Simulation summary

compound & symmetry & system & functional & net spin magnetic moment per cell [Bohr magnetons] & highest spin magnetic moment among all atomic sites [Bohr magnetons] \\
\hline
CrOCl (chromium(III) oxychloride) & - & Sn$_{Cr}$ in a sheet, site fraction 1/8 & DFT-r2SCAN & 20 & 2.409 \\
ZnV$_{2}$O$_{6}$ (zinc metavanadate) & C2, no. 5 & neutral vanadium on the Zn site, 36-atom simulation cell & AM05 & 3 & 1.475 \\
WMoSe4 & P-6m2 & Fe substituting for Mo, 1 in 4 & PBE+D3(BJ) & 2 & 1.926 \\
tetragonal lanthanum oxychloride & - & As$_{O}$, site fraction 1/8 & DFT-PBE & 0.999 & 0.324 \\